According to r2SCAN, the (110) surface of CuNiPdO4 (Imma) has a surface formation energy of 1.1 J m-2.

At the r2SCAN level, the (10-11) YHgIn surface (P-62m, hexagonal) shows a surface formation energy of 1.0 J m-2.

At the r2SCAN level, the (110) surface of Sc4Co3Ru (P4/mmm) shows a surface formation energy of 2.0 J m-2.

According to r2SCAN, the (130) Mg5Al2 surface (Ibam, orthorhombic) has a surface formation energy of 0.7 J m-2.

According to r2SCAN, the (100) LiGeTaO5 surface (C2/c, monoclinic) has a surface formation energy of 1.2 J m-2.

According to r2SCAN, the (211) surface of ScZr2Si2 (P4/mbm) has a surface formation energy of 1.8 J m-2.

At the r2SCAN level, the (100) surface of TiNb3Ni12 (Pmm2) (no spin) shows a surface formation energy of 2.4 J m-2.

At the r²SCAN+D4 level, the (30-2) facet of kermesite (Sb2OS2) shows a surface formation energy of 0.3 J m-2.

At the r2SCAN level, the (001) HfTi2NbO surface (P4/mmm, tetragonal) shows a surface formation energy of 1.8 J m-2.

According to r2SCAN, the (11-22) surface of Zr5Si3B (P63/mcm) has a surface formation energy of 2.0 J m-2.

According to r2SCAN, the (101) ZrTa2Al4 surface (I4/mmm, tetragonal) has a surface formation energy of 2.0 J m-2.

According to r2SCAN, the (100) NaTmMo2O8 surface (P4/nnc, tetragonal) has a surface formation energy of 0.3 J m-2.